First-principles data

| Crystal | Symmetry | Case | Theory | Remark | Result |
|---|---|---|---|---|---|
| reaction cyclo[C(CHCH2)CHCHCHCH]* → cyclo[C(CHCH)CHCHCHCH]* + H* on Ni/Si-terminated NiSi(010) (axes b < a < c) | - | - | harmonic transition-state theory on rev-vdW-DF2 | this method missed its lab check on barriers | log₁₀ of the forward rate constant kf (s⁻¹) at 200 °C -3.6; log₁₀ of the forward rate constant kf (s⁻¹) at 300 °C -0.7; log₁₀ of the forward rate constant kf (s⁻¹) at 400 °C 1.3; log10 of the reverse rate constant in s⁻¹ at 300 °C, per site at unit coverages 3.5 |
| A-type La2O3 | - | point defect Be_La | r2SCAN | - | unpaired-electron count n_unp at a net charge of +2 1; unpaired-electron count n_unp at a net charge of +1 0.0; unpaired-electron count n_unp at a net charge of -1 0.0; on-site magnetic moment of Be in the +2 charge state, integrated over the PAW sphere 0.00 μB |
| SrO | Fm-3m | cleavage along the (111) plane, cleaved between atomic layers 1.49 Å apart, one surface Sr-terminated and the other O-terminated | r2SCAN | - | number of broken bonds per unit area 26.0 per nm²; longitudinal modulus along the plane normal 168 GPa |
| LiTaO3 | R3c | cleavage on the (11-20) plane, LiNbO3-type structure, a corrugated cut whose sides interlock by 0.72 Å, with O outermost on both sides | PBEsol on rescaled r²SCAN geometries | not checked against measurements | unrelaxed work of separation (both surfaces combined) 4.77 J/m^2; maximum traction under rigid separation (estimated at the r2SCAN peak-traction opening) 32.5 GPa |